crystal & symmetry & case & theory & computed E_gap [eV] \\
\hline
Zr2IClBr4 & Cm & Cm atomic arrangement with 67% mixed pairs & HSE12s & 1.10 \\
Nb4VB6 & Cmmm & - & MS0 & 0.00 \\